Simulation summary

Cu(111) (clean surface), reaction HfCp(OMe)3 → Hf(OMe)3* + C5H5* (HfCp(OMe)3 = (cyclopentadienyl)trimethoxohafnium), 0.88 nm² cell, gas at 10 Pa / transition-state theory on r2SCAN+rVV10 (remark: this method missed its lab check on sticking probabilities; crowded by its periodic images) / log10 of the reverse rate constant in s⁻¹ (250 °C): -0.4
bare Ru(0001), reaction Ru(EtCp)2 → C14H17Ru* + H* (by C-H scission; Ru(EtCp)2 = bis(ethylcyclopentadienyl)ruthenium) at a full inhibitor layer of benzoic acid (bound by PhCOOH → C7H5O2* + ½ H2; 1.9 per nm²), less one molecule per cell,, 1.57 nm² cell, gas at 10 Pa / transition-state theory on optB88-vdW//r2SCAN+rVV10 (remark: not checked against measurements; an unconfirmed saddle; no path to this product was searched; the inhibitors move aside, over an unknown barrier; with estimated vibrations) / log10 of the reverse rate constant in s⁻¹ (250 °C): -5.2
bare TiN(100), reaction MoCl5 → MoCl4* + Cl* at a full inhibitor layer of CF3C2H4SH (bound by CF3C2H4SH → C3H4SF3* + ½ H2; 5.6 per nm²), less one molecule per cell,, 1.78 nm² cell, gas at 10 Pa / transition-state theory on rev-vdW-DF2//r2SCAN+rVV10 (remark: not checked against measurements; a product has no bond to the surface, and might desorb; with estimated vibrations) / log10 of the reverse rate constant in s⁻¹ (400 °C): -0.8
W(110) (clean surface), reaction Ta(NtBu)(NMe2)3 → C10H26N4Ta* + H* (by C-H scission; Ta(NtBu)(NMe2)3 = (tert-butylimido)tris(dimethylamido)tantalum) at a full inhibitor layer of aniline (bound by aniline → C6H6N* + ½ H2; 2.7 per nm²), less one molecule per cell,, 1.48 nm² cell, gas at 10 Pa / transition-state theory on optB88-vdW//r2SCAN+rVV10 (remark: not checked against measurements; with estimated vibrations) / log10 of the reverse rate constant in s⁻¹ (250 °C): 5.8 / log10 of the reaction probability per collision (250 °C): -4.4
HfO2 (amorphous, 6.7 surface F per nm²), reaction F* + HfCl4 → Cl* + HfFCl3, 1.19 nm² cell, gas at 10 Pa / transition-state theory on HSE06-D3(BJ)//r2SCAN+rVV10 (remark: r2SCAN+rVV10 missed its lab check on sticking probabilities; one patch of a glass that a learned potential made; the saddle may be that of another motion; the slab has a lower form) / log10 of the reverse rate constant in s⁻¹ (250 °C): 6.7